DFT results

Ga2Al4N5P (P3m1) (+2.25% biaxial (11-20) strain at constant perpendicular cell length) was studied in optB88-vdW, where its density of states within about 0.4 eV of the Fermi level equals 0.056 states/eV per atom.

ordered W1.5Mo3.5Ta (Immm) was studied in PBEsol, where its density of states within about 0.4 eV of the Fermi level equals 0.494 states/eV per atom, its shear modulus (Hill average) equals 132.5 GPa, its Young's modulus (Hill average) equals 343.5 GPa, its highest zone-centre vibration of the computed cell equals 261.5 cm⁻¹, its energy of mixing from WMo3 and WTa3 in the Fm-3m structure equals -85.52 meV/atom and its Poisson's ratio (Hill average) equals 0.296.

Within OFR2, Ni5AuSn6 (R-3) (biaxially strained by -0.75% in the (0001) plane) is found to have a density of states within about 0.4 eV of the Fermi level of 0.480 states/eV per atom.

Within LAK, MgInGa4S8 (F-43m) (-1% uniaxial strain parallel to [111]) is found to have a density of states within about 0.4 eV of the Fermi level of 0.180 states/eV per atom.

CrW3Cu4Al4 (I4mm) was studied in HSE06, where its density of states within about 0.4 eV of the Fermi level equals 0.254 states/eV per atom and its energy of mixing from CrCuAl and WCuAl in the P4/nmm structure equals 7.509 meV/atom.

ZrRu2N3 (P4/mmm) was studied in r²SCAN+SOC, where its density of states within about 0.4 eV of the Fermi level equals 0.633 states/eV per atom, its largest spin moment on one atom equals 1.209 μB and its largest orbital moment on one atom, in size equals 0.041 μB.

Within r2SCAN, BaSn2 (P63/mmc) is found to have a density of states within about 0.4 eV of the Fermi level of 0.281 states/eV per atom, a Drude plasma energy (in the basal plane) of 1.845 eV, a resistivity times mean free path, ρλ (mean over directions) of 81.37 10⁻¹⁶ Ω m², a resistivity times mean free path, ρλ (in the basal plane) of 72.45 10⁻¹⁶ Ω m² and a resistivity times mean free path, ρλ (along c) of 108.0 10⁻¹⁶ Ω m².

Within SG4, CuPb2As3 (Cc) (biaxially strained by +1.5% in the (010) plane) is found to have a density of states within about 0.4 eV of the Fermi level of 0.274 states/eV per atom.

Within r²SCAN+SOC, MgLaY (I4mm) is found to have a density of states within about 0.4 eV of the Fermi level of 1.150 states/eV per atom and an energy of mixing from MgLa2 and MgY2 in the P4/mmm structure of 1.129 meV/atom.

WMo2O8 (P-3m1) was studied in rVV10, where its density of states within about 0.4 eV of the Fermi level equals 0.294 states/eV per atom.

Within r²SCAN+D3(BJ), PtTeSe (P2/m) is found to have a density of states within about 0.4 eV of the Fermi level of 0.315 states/eV per atom and a highest zone-centre vibration of the computed cell of 211.0 cm⁻¹.

Within r2SCAN, VAl (Cmmm) is found to have a density of states within about 0.4 eV of the Fermi level of 0.647 states/eV per atom.